PBE run on orthorhombic W2TeO9 (Cmmm), pressure: 2.5 GPa finished: V/N = 15.0 A^3/atom
MACE-MPA-0 (machine-learned potential) run on tetragonal ordered Hf0.2Zr0.8O2 (I4/mmm) finished: ΔHf = -3.49 eV per atom
r2SCAN+rVV10 run on cubic AlGe2TaO6 (Fm-3m), pressure: 2.5 GPa finished: hole effective mass (harmonic mean over directions) = 0.428 m_0
PET-OMat-S (machine-learned potential) run on orthorhombic ordered W0.5Mo0.5 (Cmmm), -3% biaxial strain parallel to (001) finished: E_strained − E_unstrained = 45.93 meV/atom, mean biaxial stress (tension positive) = -16.29 GPa